| Formula | Case | Functional | Remark | log10 of the rate constant in s⁻¹ for reaction from the adsorbed state at 25 °C | log10 of the rate constant in s⁻¹ for reaction from the adsorbed state at 250 °C | log10 of the rate constant in s⁻¹ for reaction from the adsorbed state at 600 °C |
|---|---|---|---|---|---|---|
| α-cristobalite SiO2(101) at a single-silanol coverage of 4.9 groups/nm² | etch step (*CH2)2(*O)SiF + HF(g) + NH3(g) → (*CH2)2SiF2 + *OH + NH3(g) (HF breaking the Si-O back bond, with NH3 as the proton's relay; CH2 in place of two of the site's O neighbours), periodic slab with a lateral area of 1.63 nm² | transition-state theory on HSE06-D3(BJ)//r2SCAN+rVV10 with a CCSD(T) cluster correction | r2SCAN+rVV10 missed its lab check on barriers | -18.3 | -6.0 | 0.5 |